DFT results

| Crystal | Space group | Case | Theory | Remark | Result |
|---|---|---|---|---|---|
| zirconium substituting for titanium at the 180-degree domain wall on (110) in tetragonal PbTiO3 | - | a, b lattice-matched to SrTiO3, defect charge 0 e, position (0.5, 0.5, 0.5) in fractions of the non-polar parent unit cell, 1 defect/91 Å² of domain wall | r2SCAN on r2SCAN+rVV10 geometries | not checked against measurements | easier-direction activation barrier for a domain-wall step across the defect 0.121 eV; energy barrier for the DW to step through the point defect, hard direction of motion 0.121 eV; overall energy barrier for the domain wall to pass the defect, easier direction 0.444 eV; overall activation energy for the domain wall to cross the defect, harder direction 0.444 eV; energy barrier for moving the defect-free domain wall over the same wall area 0.353 eV |
| c-In2O3 | - | aluminum-nitrogen pair (Al_In–N_O), charge +1, on the In site with 6 O at 2.13 to 2.23 Å, atom: O with 1 N at 1.60 Å, 1 Al at 2.01 Å and 2 In at 2.38 to 2.40 Å, 1.6 Å from the defect | r2SCAN ΔSCF | such values missed their lab check | O 1s core-level binding energy shift from the defect-free crystal 1.57 eV; initial-state contribution to the O 1s core-level shift relative to the perfect crystal 1.61 eV; screening contribution to the O 1s binding-energy shift with respect to the pristine crystal -0.04 eV |
| SiH2Br adsorbed on the Mo(321) surface | - | - | rev-vdW-DF2 | this method missed its lab check | E_f [SiH4(g)/HBr(g)/H2(g) reference] -3.28 eV |
| OH-terminated α-cristobalite SiO2(101), 4.9 single SiOH/nm² | - | reaction O-MoCl4* + MeOH → O-MoCl3(OMe)* + HCl (co-reactant's ligand exchange; following O-H* + MoCl5 → O-MoCl4* + HCl; the grafted Mo is bonded to one O of the surface), 1.63 nm² surface cell | r2SCAN+rVV10 | not checked against measurements | reactant adsorption energy (negative if bound) -1.21 eV; E_rxn (separated products vs. separated reactants) 0.10 eV; reaction energy from separated reactants to separated products, best site found -0.53 eV; energy of the adsorbed products relative to the separated reactants, before desorption -0.54 eV; product desorption energy 0.64 eV |
| HBr adsorbed on OH-terminated amorphous HfO2 (6.7 OH nm⁻²) | - | molecular adsorption, coverage 0.84 nm⁻² | rev-vdW-DF2//r2SCAN+rVV10 | not checked against measurements; one small patch, and a learned potential made the glass; at best metastable, as a reacted form is lower in r2SCAN+rVV10 | E_ads (negative for stable adsorption) -0.36 eV |
| surface reaction Mo(N(CH3)2)4(ads) → Mo(N(CH3)2)3(ads) + N(CH3)2(ads) on Mo3Si(110) with Si termination | - | - | rev-vdW-DF2 | this method puts whole depositions too far uphill; an adsorbed state has a lower form, perhaps behind a barrier | reaction energy relative to isolated adsorbed species, without coadsorbate interactions -3.20 eV |
| polar orthorhombic (Pca21) ZrO2 with Ba on 3.12% of the cation sites and compensating vacancies on 1.56% of the O sites | - | (111) film at -1% biaxial strain, one quasi-random Zr31BaO63 cell, single domain, axis 1 the long one and 3 along the polarization as counted from fluorite | DFT (PBEsol) | not checked against measurements | effective thin-film piezoelectric coefficient d33,f (substrate-clamped, along the surface normal) -3.51 pm/V |
| InAs (F-43m) with Cd on 3.7% of the In sites (6.6×10²⁰ cm⁻³) | - | periodic array of neutral dopants, at the undoped r2SCAN+rVV10 lattice, no spin-orbit coupling | HSE06 on r2SCAN geometries | not checked against measurements | root-mean-square matrix element for hole scattering by dopants, multiplied by the cell volume, at wavevector transfer 0.60 Å⁻¹ and 0.28 eV from the band edge 18 eV Å³ |
| reaction CuCl* + H* → Cu* + HCl* on Al-terminated θ-CuAl2(001) | - | - | rev-vdW-DF2 | this method puts whole depositions too far uphill; the surface itself rearranges | reaction energy relative to isolated adsorbed species, without coadsorbate interactions 1.49 eV |
| Cu | Fm-3m | Ca on Cu's site at the extrinsic stacking fault on (111) | DFT (r2SCAN) | not checked against measurements | E_seg at the site nearest the fault plane, negative for binding -0.063 eV |
| wurtzite GaN with Sc on 8.33% of the cation sites | - | (0001) film at -3% biaxial strain, one quasi-random Ga44Sc4N48 cell, uniform polarization reversal through the layered hexagonal structure | r2SCAN+rVV10 | - | switched charge density along c divided by two (Ps) 143.7 μC cm⁻²; mean anion displacement relative to the cations 1.380 Å; path-averaged dynamical charge of the anion -2.87 e |
| samarium-doped Hf0.5Zr0.5O2 in the polar Pca2_1 phase, Sm on 6.25% of cation sites with compensating V_O on 1.56% of O sites | - | at zero stress, one Hf15Zr15Sm2O63 SQS realization, spatially uniform switching, roles of polar and spacer layers exchanged | DFT-LDA | the same calculation in r2SCAN+rVV10 missed its lab check; real films switch at far lower fields | theoretical intrinsic coercivity from the steepest slope of the polarization-reversal path, forward 9.8 MV/cm; intrinsic coercive field for backward switching, from the steepest slope of the energy path 6.7 MV/cm |
| InGaZnO4 | No. 10 | tin-vacancy pair (Sn_In–V_Zn), Ga and Zn ordered in rows, charge 0, spin 1/2, on the In site with 6 O at a mean 2.19 Å, about C1 symmetry, nucleus: Ga with 4 O at 1.82 to 1.89 Å, 2.41 Å from the atom with the most spin | r2SCAN on HSE06 geometries | this charge is never the stable one | ⁶⁹Ga quadrupole coupling constant -18.4 MHz; site spin magnetisation (Voronoi-cell integration) -0.006 electrons |
| zinc-blende GaP | - | interstitial zinc atom, 1E20 defects/cc, defect charge +2, free-carrier scattering off | PBEsol (partly with r2SCAN force constants) + T-matrix and Boltzmann transport | the same calculation in r2SCAN missed its lab check on dopants that give free carriers; the defect's scattering is probably a little low | phonon thermal conductivity at room temperature including only the defect's force-constant perturbation and not its mass 54.6 W/(m K) |
| gas-phase reaction SiH3(OCH2CF3) → SiH2 + CF3CH2OH | - | - | CCSD(T)//PBE0-D3(BJ) | not checked against measurements | reaction enthalpy ΔHr at T = 298 K 307.4 kJ/mol |
| Sn + Hg system (two neutral atoms in free space) | - | lowest electronic state found, relative to the separated-atom limit | scalar-relativistic CCSD(T) | not checked against measurements | V(r = 2.6 Å) -0.268 eV |
| H-terminated Si(001)-(2×1) | - | band of the twist of GeH2 bonded to two Si (mixed with the wag of GeH2 bonded to two Si; one mode per cell) at the reacting site before the step H* + H* → H2(g) (with one atom from each of two neighbouring top atoms that aren't dimerised (SiH-H and GeH-H); each site atom also has an outer H), cell area 2.4 nm² | r2SCAN+rVV10 | not checked against measurements; this method's intensities are noisy on Si and Ge, and weak ones by twofold or more | IR intensity per cell from the dynamic dipole normal to the surface 0.1 km/mol |
| monoclinic ZrO2(-111) hydroxylated to 4.5 bridged OH groups/nm² | - | surface O atom (bonded to 2 Zr; accepting an H bond from N; 0.4 Å below the adsorbate-free surface's top heavy atom) beside reacted Hf(NEtMe)4 (turned into C12H33HfN4 (with H from the slab, on O and Zr)), surface coverage 0.75 nm⁻² | r2SCAN ΔSCF on r2SCAN+rVV10 geometries | its lab check passed, but had no case like this; other products may be lower | O 1s binding energy (referenced to the vacuum level of the adsorbate-free surface, calibrated to one measured line) 533.69 eV; oxygen 1s core-electron binding energy shift (ΔCEBE) from the same level in the substrate -0.97 eV; O 1s BE shift from the substrate line (initial-state part only) -0.89 eV; O 1s XPS shift due to final-state effects, measured from the substrate's own peak -0.08 eV |
| silicon at the [1-10] tilt Σ3 (112) symmetric coincidence-site-lattice grain boundary in BCC W | - | 0.74 nm² per solute atom | DFT (r2SCAN) | this method missed its lab check | segregation energy at the preferred site with respect to the substitutional position in bulk W (negative = exothermic) -0.41 eV |
| Hf2Si2O5N2 glass | - | reaction Si-N + HF → Si-F + H-N of one molecule with one Si-N bond, at one 1.68 Å bond picked as typical, with the attacked Si bonded to 3 O and 1 N, and the leaving N to 2 Si and 1 Hf at angles of 117° and 121° to the bond, in the product | r2SCAN+rVV10 | a learned potential made the glass; other bonds change too; the molecule splits at another bond first | d(Si–N) between the attacked and leaving atoms 4.06 Å; d(Si–F) between the attacked atom and the F from the molecule 1.62 Å; distance of the transferred hydrogen atom from the molecule's fluorine atom 3.36 Å; distance between the leaving N and the transferred H 1.02 Å |
| hexagonal GaN | - | molybdenum atom occupying a gallium lattice site, total spin moment of 1 μB in the +2 charge state and 2 μB in the +1 charge state | hybrid DFT (HSE06) | such values missed their lab check | relaxation energy in charge state +2, from the equilibrium geometry of charge state +1 0.63 eV; Huang–Rhys factor in charge state +2, starting from the geometry of charge state +1 10; effective phonon frequency ħΩ for charge state +2 in the +2/+1 configuration coordinate diagram 57 meV; relaxation energy in charge state +1, from the equilibrium geometry of charge state +2 0.63 eV; Huang–Rhys factor in charge state +1, starting from the geometry of charge state +2 10; effective phonon frequency ħΩ for charge state +1 in the +2/+1 configuration coordinate diagram 56 meV |
| β-Si3N4 | - | magnesium atom occupying a silicon lattice site, energetically preferred configuration in each charge state | DD-r2SCAN | not checked against measurements | (0/−1) thermodynamic transition level above the valence band edge 1.09 eV; linear pressure coefficient of ε(0/-1) − E_VBM -3 meV/GPa; pressure derivative of the (0/-1) level depth below the conduction-band minimum 17 meV/GPa |
| third transition state for cleavage of the Si–Ge bond in the SiGe cluster model Si(OH)3-GeH3 by HF2⁻ in aqueous solution | - | 3 further explicit waters, etchant at 1 mol/L, associative path; at this point: H transfer | B3LYP-D4/C-PCM | - | Si–Ge(leaving group) distance 4.374 Å; imag. freq. (abs. value) 982 cm-1 |
| aqueous-phase NH3 attack on a GeH(GeH3)2–H cluster representing germanium with cleavage of the Ge–H bond | - | 3 extra explicit H2O, [etchant] = 1 M, direct route, no adduct | ωB97M-V/SMD//B3LYP-D4 | this method missed its lab check; no saddle was found, so a constrained structure stands in for it | electronic energy of the first transition state relative to the separated reactants (Ge-N forms and Ge-H breaks) 120.5 kJ/mol |
| gaseous ReMe | - | name: methylrhenium | B2GP-PLYP-D3(BJ)//ωB97X-D3(BJ) | - | IE_v 7.15 eV |
| I loss from SiI3OC(CH3)(CHC(CH3)(O))* to form SiI2OC(CH3)(CHC(CH3)(O))* + I* on PtSi(011) (Si-terminated, axis convention b < a < c) | - | - | RPBE//rev-vdW-DF2 | a lower, chelated state may have been missed; the barrier may be too low, as DFT didn't follow the whole path | transition-state energy relative to the adsorbed reactant 0.08 eV |
| gaseous Si(SiMe3)Cl3⁻ | - | doublet, anion of: trichloro(trimethylsilyl)silane | ωB97X-D3(BJ) | - | minimum stockholder (Hirshfeld) spin population at an individual Cl atom 0.05; maximum Hirshfeld atomic spin population for Cl 0.16 |
| decomposition Si3H8* → SiH3SiH2SiH2* + H* over MnP-structured RhSi (011), Si termination, axes b < a < c | - | - | optB88-vdW//rev-vdW-DF2 | not checked against measurements | reaction energy relative to isolated adsorbed species, without coadsorbate interactions -1.17 eV |
| amorphous In-Ga-Zn oxide (In:Ga:Zn = 1:1:4) | - | H atom (neighbours Zn at 1.71 Å (which has 3 O), In at 1.98 Å (5 O); nearest O at 2.46 and 2.57 Å) at interstitial H (charge 0; as H on metal; nearest metals Zn at 1.7 Å, In at 2.0 Å, Zn at 2.7 Å, In at 2.8 Å and Zn at 3.2 Å) | DFT (r2SCAN) | a learned potential made the glass; the structure isn't a minimum in HSE06; this form is never the stable one in HSE06 | ¹H Fermi contact hyperfine coupling 405 MHz; ¹H hyperfine coupling tensor principal component (smallest in magnitude) 404 MHz; intermediate-magnitude principal value of the ¹H hyperfine tensor 405 MHz; ¹H A-tensor principal value (largest by absolute value) 406 MHz |
| clean Ru(0001) surface | - | surface Ru atom (bonded to 9 Ru, and to N of the adsorbate; level with the adsorbate-free surface's top heavy atom; one of 3 alike) beside the adsorbed product of the step N2H4 → NHNH2* + H* (N2H4 dissociates at a bond to H), surface coverage 0.99 nm⁻² | PBEsol ΔSCF on r2SCAN+rVV10 geometries | the product may have lower forms | Fermi-referenced Ru 3d5/2 XPS binding energy calibrated to a single measured peak 279.84 eV; ruthenium 3d5/2 core-electron binding energy shift (ΔCEBE) from the same level in the substrate -0.15 eV |
| wurtzite-structure (B4) CoO(0001) with 5.7 bridging OH per nm², standing in for the native oxide of cobalt | - | (dimethylamino)trimethylsilane adsorbed, 1.40 nm² supercell | transition-state theory on r2SCAN+rVV10 | not checked against measurements | Arrhenius activation energy for molecular desorption (250 °C) 0.71 eV; log10(ν_des / s⁻¹) for desorption of the intact molecule at 250 °C 17.6; log10[k_des,mol (s⁻¹)] at 150 °C 9.1; log10[k_des,mol (s⁻¹)] at 250 °C 10.8; log10[k_des,mol (s⁻¹)] at 350 °C 11.9; log10[k_des,mol (s⁻¹)] at 450 °C 12.6 |
| amorphous Ga-Zn oxide (Ga:Zn = 1:5) | - | O atom (neighbours Ga at 1.85 Å (which has 3 O), Zn at 1.97 Å (4 O), Zn at 2.03 Å (4 O), Zn at 2.20 Å (5 O); 2.97 Å from the defect) at an O vacancy (charge +1; the missing O was bonded to 1 Ga and 3 Zn; nearest metals Ga at 1.5 Å, Zn at 1.9 Å, Zn at 2.2 Å, Zn at 2.3 Å and Zn at 3.4 Å) | LAK on r2SCAN geometries | a learned potential made the glass; this form is never the stable one in HSE06 | atomic s spin population ρs in the PAW sphere 0.003 electrons; p-projected spin density integrated over the atomic PAW sphere 0.073 electrons |